Computed values

- Co8Sn (I4/mmm): PBEsol+DMFT largest lasting magnetic moment of any d shell in the paramagnetic regime 0.839 Bohr magnetons, maximum short-time (τ = 0) d-shell moment 1.608 Bohr magnetons, quasiparticle mass enhancement 1/Z 2.390
- MgCoCrS4 (Imma), Nb on the Cr site (Nb_Cr), 1 in every 4 substituted: PBEsol+DMFT largest lasting magnetic moment of any d shell in the paramagnetic regime 3.113 Bohr magnetons, maximum short-time (τ = 0) d-shell moment 3.321 Bohr magnetons
- NiRe2O8 (P-3m1), neutral Ni antisite on the Re site (Ni_Re), 33-atom supercell: PBEsol+DMFT largest lasting magnetic moment of any d shell in the paramagnetic regime 1.680 Bohr magnetons, maximum short-time (τ = 0) d-shell moment 1.803 Bohr magnetons
- Cr2Rh3Pt4 (C2/m): PBEsol+DMFT (remark: not the ground state) largest lasting magnetic moment of any d shell in the paramagnetic regime 2.727 Bohr magnetons, maximum short-time (τ = 0) d-shell moment 3.246 Bohr magnetons
- Ca2CoC2N2 (Ibam), Al substituting for Co, 1 in 4: PBEsol+DMFT largest lasting magnetic moment of any d shell in the paramagnetic regime 0.095 Bohr magnetons, maximum short-time (τ = 0) d-shell moment 1.290 Bohr magnetons
- CrIr7 (Fm-3m), Au on the Ir site (Au_Ir) (next to 12 Ir), 1 in every 28 substituted: PBEsol+DMFT largest lasting magnetic moment of any d shell in the paramagnetic regime 1.270 Bohr magnetons, maximum short-time (τ = 0) d-shell moment 2.406 Bohr magnetons
- CaLaCo4 (F-43m), neutral Ca vacancy, 24-atom cell: PBEsol+DMFT largest lasting magnetic moment of any d shell in the paramagnetic regime 0.955 Bohr magnetons, maximum short-time (τ = 0) d-shell moment 1.641 Bohr magnetons
- NiCo4 (I4/mmm): PBEsol+DMFT largest lasting magnetic moment of any d shell in the paramagnetic regime 0.791 Bohr magnetons, maximum short-time (τ = 0) d-shell moment 1.610 Bohr magnetons, quasiparticle mass enhancement 1/Z 2.156
- ZrMnGa5 (P4/mmm), neutral vacancy on the Ga sublattice (V_Ga) (12-fold site), 28-atom supercell: PBEsol+DMFT largest lasting magnetic moment of any d shell in the paramagnetic regime 1.938 Bohr magnetons, maximum short-time (τ = 0) d-shell moment 2.582 Bohr magnetons
- FeWO4Cl (P4/nmm), neutral native Cl interstitial (Cl_i), 28-atom supercell: PBEsol+DMFT (remark: not the ground state) largest lasting magnetic moment of any d shell in the paramagnetic regime 4.721 Bohr magnetons, maximum short-time (τ = 0) d-shell moment 4.749 Bohr magnetons
- Ti4V2C3N3 (P3m1): PBEsol+DMFT largest lasting magnetic moment of any d shell in the paramagnetic regime 0.263 Bohr magnetons, maximum short-time (τ = 0) d-shell moment 1.775 Bohr magnetons
- fcc Co: PBEsol+DMFT largest lasting magnetic moment of any d shell in the paramagnetic regime 0.613 Bohr magnetons, maximum short-time (τ = 0) d-shell moment 1.577 Bohr magnetons